Simulation summary

crystal, space group, system, theory, result, experimental value
Sc2Co3Ga, R-3m, "+1% uniaxial strain along [1-100], other dimensions held", PBEsol, lowest optical-branch frequency at the BZ center (negative for an imaginary mode) 92.72 cm⁻¹, -
Nb5Ni, Cmmm, at 20 GPa, PBEsol, lowest optical-branch frequency at the BZ center (negative for an imaginary mode) 125.6 cm⁻¹, -
YbNi2Si2, I4/mmm, -0.75% biaxial strain in the (100) plane, r2SCAN, lowest optical-branch frequency at the BZ center (negative for an imaginary mode) 132.8 cm⁻¹, -
BiCa2ScO6, "R3, rhombohedral", "+2.25% shear, axes [0001] and [11-20]", r2SCAN, lowest optical-branch frequency at the BZ center (negative for an imaginary mode) 169.5 cm⁻¹; average high-frequency dielectric constant 4.401; mean long-wavelength refractive index 2.098, -
AgPt2Ta, "I4/mmm, tetragonal", -, PET-OMat-S (machine-learned potential), lowest optical-branch frequency at the BZ center (negative for an imaginary mode) 114.0 cm⁻¹, -
GaInCd2Ag4, "Cmmm, orthorhombic", -, BEEF-vdW, lowest optical-branch frequency at the BZ center (negative for an imaginary mode) 23.16 cm⁻¹, -
chalcopyrite AlAgSe2, "I-42d, tetragonal", "uniaxial strain ∥ [001]: +2%, transverse dimensions constant", r2SCAN, lowest optical-branch frequency at the BZ center (negative for an imaginary mode) 31.22 cm⁻¹; average high-frequency dielectric constant 6.087; mean long-wavelength refractive index 2.467, "unstrained AlAgSe2 (chalcopyrite, I-42d): refractive index = 2.47"
ZnCdHg2SeTe3, Pmm2, -, PBEsol, lowest optical-branch frequency at the BZ center (negative for an imaginary mode) 23.84 cm⁻¹, -
ZnPd4La, "Cmmm, orthorhombic", -1.5% equibiaxial strain in (100), PBEsol, lowest optical-branch frequency at the BZ center (negative for an imaginary mode) 58.45 cm⁻¹, -
GaAuSe2, "P4_2/m, tetragonal", -, PBEsol, lowest optical-branch frequency at the BZ center (negative for an imaginary mode) 41.60 cm⁻¹; average high-frequency dielectric constant 5.843; mean long-wavelength refractive index 2.417; ne − no 0.197, -
AlTi2N, "P6_3/mmc, hexagonal", -0.5% equibiaxial strain in (0001), CHGNet 0.3.0 (machine-learned potential), lowest optical-branch frequency at the BZ center (negative for an imaginary mode) 42.37 cm⁻¹, -
Al3YN4, "I-42m, tetragonal", in the unit cell of YGa3N4, PBEsol, lowest optical-branch frequency at the BZ center (negative for an imaginary mode) 227.3 cm⁻¹; average high-frequency dielectric constant 5.747; mean long-wavelength refractive index 2.397; ne − no 0.012, -